Simulation summary

At the r²SCAN level, Ga₆ScY₂ (P6/mmm) shows a ρλ along the worst axis of 18.6 ×10⁻¹⁶ Ω m².

At the r²SCAN level, TaV5C3 (C2/m) shows a ρλ along the worst axis of 13.8 ×10⁻¹⁶ Ω m².

According to r²SCAN, InMgSn (P2/m) has a ρλ along the worst axis of 11.1 ×10⁻¹⁶ Ω m².

According to r²SCAN, Cu₄Mg₃Sc₂ (P3̄m1) has a ρλ along the worst axis of 12.0 ×10⁻¹⁶ Ω m².